First-principles data

When the recoil ejection of AlCl from the surface of initially bare Al(111), then modified (added Cl: 10.9 per nm²) (kick along the outward normal to the group fragment of 1 Al and 1 Cl as a whole with ligands that it shared with its neighbours, which has 7 Al-Al and 1 Cl-Al bonds to the surface and whose Al lies 5.66 Å below the highest atom, 0.83 nm² cell at 0 K, one trajectory after a recoil of 3.125 eV) is calculated with r2SCAN molecular dynamics, the rise of the fragment of 1 Al and 1 Cl (at 17.06 fs) is 0.51 Å, the rise of the fragment of 1 Al and 1 Cl (at 36.17 fs) is 1.03 Å, the rise of the fragment of 1 Al and 1 Cl (at 57.13 fs) is 1.52 Å, the rise of the fragment of 1 Al and 1 Cl (at 81.34 fs) is 2.03 Å, the rise of the fragment of 1 Al and 1 Cl (at 111.74 fs) is 2.56 Å and the rise of the fragment of 1 Al and 1 Cl (at 145.71 fs) is 3.02 Å.